Computed values

Within RPBE//rev-vdW-DF2, cyclo[CH(SiI$_{2}$)CHCHCHCH]* → (Cp)* + SiI$_{2}$* over ZrSi$_{2}$(021) with Si termination, indexed with c < a < b (remark: not checked against measurements) is found to have a ΔE$_{r}$ (each adsorbed species calculated separately) of -0.83 eV. A defect pair of substitutional Li on the Ga site and substitutional Al on the Ga site in wurtzite gallium nitride (space group P6$_{3}$mc, #186) (charge -1, spin 1/2, about C1 symmetry, nucleus: Al with 4 N at 1.83 to 1.92 Å, part of the defect, 3.87 Å from the atom with the most spin) was studied in PBEsol on HSE06 geometries (remark: the isotropic part lacks core polarization), where its a$_{iso}$(²⁷Al) equals -2.10 MHz and its b(²⁷Al) = (A$_{∥}$ − A$_{iso}$)/2 equals 0.22 MHz.